Calculated properties

## rhombohedral potassium lanthanum sulfide (R3̄m)
DFT-r2SCAN results
remark: without LO-TO splitting
highest phonon wavenumber at q = 0 (without LO–TO splitting): 244 1/cm

## orthorhombic Pb₂OIF (Cmme)
DFT-r2SCAN results
computed energy band gap: 2.65 eV

## tetragonal Nb₂Te (P4/mmm)
r2SCAN+D4 results
net magnetic moment μ: 0.00 μ_B/atom

## rhombohedral RbTi₂(PO₄)₃ (R3̄c)
DFT-r2SCAN results
density: 3.26 g/cm3
energy above the convex hull of competing phases: -23 meV atom⁻¹
E_coh per atom: 5.81 eV/atom

## LaAcAl2O6 (Fm-3m)
r2SCAN, harmonic results
lowest zone-center optical phonon frequency from r2SCAN (imaginary modes shown as negative): 28 1/cm
ω_max(Γ) (r2SCAN, no LO-TO splitting): 755 1/cm
min. cell-doubling phonon freq. (r2SCAN, imaginary as negative): 88 1/cm
r²SCAN minimum phonon frequency (negative if imaginary, otherwise set to 0): 0 1/cm
r²SCAN maximum phonon frequency ω_max: 755 1/cm
⟨ωph⟩ (r2SCAN): 365 1/cm

## monoclinic aluminium selenide (Cc)
a calculation of effective masses (r2SCAN on HSE06's structure, without spin-orbit coupling) results
average hole effective mass (r2SCAN): 1.41 m_e
m*_DOS,e: 0.25 m_e
electron effective mass in the lightest direction: 0.21 m_e
electron effective mass in the heaviest direction: 0.29 m_e
energy separation to the next conduction band at the CBM: 0.50 eV
hole DOS mass: 3.05 m_e

## tetragonal BaCu₂O₄ (I4₁/a)
r2SCAN, of the electrons alone, at long wavelengths results
refractive index n: 2.870
refractive index anisotropy (Δn): 0.753

## Y3PdC (Cmcm)
DFT-r2SCAN results
ΔEf: -0.54 eV/atom